Ga on C's site in 4H-SiC (P63mc) (4H polytype, hexagonal (h) C site, neutral, 1 unpaired electron) was studied in r2SCAN (remark: rough, as its electronic state depends on the k-points), where its distance from Ga to Si (the 2 nearest Si) equals 2.15 Å, its stretching force constant between Ga and Si (the 2 nearest Si) equals 15.7 eV/Å², its distance from Ga to Si (the 3rd nearest Si) equals 2.16 Å, its stretching force constant between Ga and Si (the 3rd nearest Si) equals 13.6 eV/Å², its distance from Ga to Si (the 4th nearest Si) equals 2.21 Å and its stretching force constant between Ga and Si (the 4th nearest Si) equals 10.9 eV/Å².